Calculated properties

formula & symmetry & method & remark & semilocal-DFT surface bandgap [eV] \\
\hline
B1 strontium monotelluride & - & a search for surface states (r2SCAN+rVV10) & - & 2.08 \\
AsPPt & P2_13, no. 198 & a search for surface states (r2SCAN) & - & 0.13 \\
Y3InO6 & R-3 & a search for surface states (r2SCAN) & - & 2.71 \\
GaLuO3 & P6_3cm, no. 185 & a search for surface states (r2SCAN) & - & 3.20 \\
AcGaO3 & Pm-3m, no. 221 & a search for surface states (r2SCAN) & may differ on a face or cut of like energy & 2.90 \\
Zn2Sn2Sb3P & C2 & a search for surface states (r2SCAN) & may differ on a face or cut of like energy; a learned potential puts a cut that couldn't be used 0.09 J/m² lower; a narrow gap among heavy atoms, without spin-orbit coupling & 0.27 \\
Sc3InS6 & R3 & a search for surface states (r2SCAN+rVV10) & a learned potential puts a cut that couldn't be used 0.38 J/m² lower & 1.45 \\
γ-indium sesquiselenide & - & a search for surface states (r2SCAN+rVV10) & may differ on a face or cut of like energy; a learned potential puts a cut that couldn't be used 0.12 J/m² lower & 1.29 \\
AgCuHgS4Si & I-4, no. 82 & a search for surface states (r2SCAN) & - & 0.62 \\
zinc telluride & - & a search for surface states (r2SCAN+rVV10) & - & 1.84 \\
chalcopyrite magnesium germanium diphosphide & - & a search for surface states (r2SCAN+rVV10) & may differ on a face or cut of like energy & 1.16 \\
In2GeTe & I-42d & a search for surface states (r2SCAN) & may differ on a face or cut of like energy & 0.17 \\